Compound, Space group, System, Theory, Remark, Result
3C-SiC, F-43m, "Al on Si's site next to interstitial H, 3C polytype, charge 0, Cs symmetry, local vibrational mode: the 2nd highest of 3, a bend or wag of H across its bond to C", PBEsol at r²SCAN's lattice, -, harmonic frequency ω 1436 cm-1
bare buckled-dimer Ge(100)-p(2×2) surface, -, "band of the rock of CH3 bonded to C (mixed with the skeletal bend at N bonded to two C and Hf; skeletal bend at Hf bonded to two Ge and three N; the 3rd highest in wavenumber of 3 such; one mode per cell) at the reacting site after the step Hf(NEtMe)4 → Hf(NEtMe)3* + NEtMe*, simulation cell of 1.3 nm²", DFT (PBEsol), another conformer than in r2SCAN+rVV10; the product may have lower forms, harmonic frequency ω 389 cm-1
α-cristobalite SiO2(101) with 4.9 single silanols per nm², -, "gain peak (mostly the O-H stretch of weakly hydrogen-bonded OH bonded to Ru and Si) in the infrared difference spectrum (after less before, reacting groups only, field normal to the surface, 20 cm-1 line width) of the step O-H* + Ru(EtCp)(dmpd) → O-Ru(dmpd)* + EtCpH (dmpd = 2,4-dimethylpentadienyl), 1.6 nm² cell", r²SCAN+rVV10, such values missed their lab check in r2SCAN+rVV10; the product may have lower forms, harmonic frequency ω 3630 cm-1
OH-terminated α-Al2O3(0001) with 15.3 bridging OH nm⁻², -, "band of the bend of OH bonded to two Al (2 modes per cell) at the reacting site after the step O-H* + O-SiMe2(NMe2)* → (O)2SiMe2* + HNMe2 (earlier: SiMe2(NMe2)2 binds at O-H and loses NMe2 as HNMe2), simulation cell of 1.4 nm²", DFT (PBEsol), "such values missed their lab check in r2SCAN+rVV10; the product may have lower forms; less sure, as it couples to atoms that were held", harmonic freq. (intensity-weighted avg.) 769 cm-1
β-Si3N4(0001) with 6.0 NH2 and 6.0 NH per nm², -, "gain peak (mostly the wag of BH2 bonded to B and N) in the infrared difference spectrum (after less before, reacting groups only, field normal to the surface, 20 cm-1 line width) of the step N-H* + B2H6 → N-B2H5* + H2, 1.5 nm² cell", r²SCAN+rVV10, such values missed their lab check in r2SCAN+rVV10; the product may have lower forms, harmonic frequency ω 1090 cm-1
HfO2, Pca21, "Si on Hf's site next to Y on Hf's site, charge -1, C1 symmetry, local vibrational mode: the 3rd highest of 3, mainly a stretch of O-Si", HSE06 at r²SCAN's lattice, "its lab check passed, but had no case like this; may lie within the host's longitudinal optical band", harmonic frequency ω 818 cm-1
C-type Y2O3, -, "F-Si pair (F_O–Si_Y), charge -2, C1 symmetry, local vibrational mode: the highest of 2 found about its light atoms, mainly a stretch of O-Si", PBEsol at r²SCAN's lattice, "its lab check passed, but had no case like this; the structure may be metastable in r2SCAN", harmonic frequency ω 636 cm-1
amorphous InGaZnO4 with 6.9 OH/nm², -, "band of the C-C stretch of CH3 bonded to C (mixed with the O-C stretch of CH2 bonded to C and O; the higher in wavenumber of 2 such; one mode per cell) at the reacting site after the step O-H* + Si(OEt)4 → O-Si(OEt)3* + EtOH, simulation cell of 1.2 nm²", DFT (PBEsol), "such values missed their lab check in r2SCAN+rVV10; one small patch, and a learned potential made the glass; the product may have lower forms", harmonic frequency ω 1074 cm-1
clean Mo(110) surface, -, "band of the symmetric stretch of H bonded to Mo and Si (mixed with the antisymmetric stretch of H bonded to Mo and Si; 2 modes per cell) at the reacting site before the step SiH2Cl* → SiH2* + Cl* (earlier: SiH2Cl2 dissociates at its bond to Cl), simulation cell of 1.1 nm²", r²SCAN+rVV10, such values missed their lab check in r2SCAN+rVV10, harmonic freq. (intensity-weighted avg.) 1539 cm-1; ν̃_harm with H replaced by ²H 1094 cm-1
wurtzite ZnO, P63mc, "In on Zn's site next to N on O's site, charge 0, C3v symmetry, local vibrational mode: the 2nd highest of 2, 2-fold degenerate", DFT (r2SCAN), "its lab check passed, but had no case like this", "harmonic frequency ω 626 cm-1; harmonic vibrational wavenumber (fewer displacements, as in the comparison of functionals) 629 cm-1; harmonic frequency ω with nitrogen-15 substituted for the defect's nitrogen-14 atom 609 cm-1"
zinc-blende SiGe, -, "B-O pair (B_Si–O_i), an ordered alloy, charge -1, C1 but nearly Cs symmetry, local vibrational mode: the highest of 6, mainly a stretch of Si-O", HSE06 at r²SCAN's lattice, the structure may be metastable in r2SCAN, vibrational wavenumber in the harmonic approximation using a cell with 64 sites and a single k point 1052 cm-1
cubic GaP, -, "Te-H pair (Te_P–H_i), charge 0, C3v symmetry, local vibrational mode: the highest of 2, mainly a stretch of Ga-H", RPBE at r²SCAN's lattice, the cell may be too small, vibrational wavenumber in the harmonic approximation using a cell with 64 sites and a single k point 1570 cm-1
"Si(100)-(2×1), with one H on each dimer atom", -, "band of the B-B stretch of BH2 bonded to B (mixed with the skeletal bend at Si bonded to B and three Si; one mode per cell) at the reacting site after the step Si-H* + B2H6 → Si-B2H5* + H2, 1.2 nm² cell", DFT (PBEsol), the product may have lower forms, harmonic frequency ω 817 cm-1
clean Ru(0001) surface, -, "band of the scissor of CH2 bonded to three Ru (one mode per cell) at the reacting site after the step Me* → CH2* + H* (earlier: Me is adsorbed alone), simulation cell of 1.0 nm²", DFT (PBEsol), such values missed their lab check in r2SCAN+rVV10; the product may have lower forms, harmonic frequency ω 1504 cm-1
alpha-GaN, -, "Fe-P pair (Fe_Ga–P_N), charge -1, Cs symmetry, local vibrational mode: the highest of 3, mainly a stretch of Ga-P, in a phonon gap", HSE06 at r²SCAN's lattice, "its lab check passed, but had no case like this", harmonic frequency ω 477 cm-1
clean Ir(111) surface, -, "band of the antisymmetric deformation of CH3 bonded to O (2 modes per cell) at the reacting site before the step OMe* + H* → MeOH (earlier: MeOH dissociates at a bond to H), simulation cell of 1.0 nm²", r²SCAN+rVV10, such values missed their lab check in r2SCAN+rVV10, harmonic freq. (intensity-weighted avg.) 1407 cm-1; ν̃_harm with H replaced by ²H 1018 cm-1